When a Si-O• centre near the interface of SiO2 on Si(001), model 2 (a-SiO2 side of interface 2, d = 3.8 Å) is calculated with HSE06 (remark: one site in one model; one charge is only metastable; its depth differs with its charge; this method missed its lab check), the Fermi energy relative to the Si VBM at which charge states 0 and -1 are equally stable is -0.39 eV, the trap depth below the Si conduction band, 0/-1 transition is 1.51 eV, the trap energy E_T − E_V for the 0/-1 transition, with respect to the a-SiO2 valence band is 3.34 eV and the (0/-1) charge transition level below the CBM of amorphous SiO2 is 4.13 eV.
We ran TASK on an O vacancy near the interface of HfO2 on SiO2 on Si(001) (first SiO2/a-HfO2 interface (no. 2), 3.5 Å inside the HfO2, site coordination 3 Hf) (remark: one site in one model; a metastable level in HSE06; the glass itself may hold the carrier; a nearby site is lower; a lower state of another sort isn't counted; the same calculation in HSE06 missed its lab check) and found that its Fermi energy relative to the Si VBM at which charge states +1 and 0 are equally stable is 0.71 eV.